First-principles data

Compound  Symmetry  System  Method  Remark  Result
RhCdSn  Fddd  (011) surface  r²SCAN  on (011), with the saddle 0.39 eV below the gas  barrier to splitting gaseous H2 in r2SCAN 0 eV
monoclinic RhTa7Nb7ReO40  Cm  -  r2SCANh  -  calculated band gap 2.6 eV
triclinic CsAlAs2Se5  P1  -  r²SCAN  -  electronic permittivity by r2SCAN 5.23
monoclinic CuNbF8 (001)  P2_1  -  HSE06, with the vacuum from r2SCAN+rVV10  -  ionisation energy by HSE06 11.78 eV; electron affinity by HSE06 at the most stable face 7.91 eV
LiNi2SbTe2  P63/mmc  (0001) surface, slab: large  r²SCAN  -  adsorption energy of H by r2SCAN 0.17 eV
rhombohedral Re2O7  R-3  -  r²SCAN  -  shear modulus 10 GPa; Young's modulus 23 GPa
monoclinic Fe2Al2Ge (20-1)  C2/m  -  r²SCAN  -  work function 4.4 eV
tetragonal SrAg2O4 (210)  P4_2/mmc  -  r²SCAN  -  surface energy 0.7 J/m2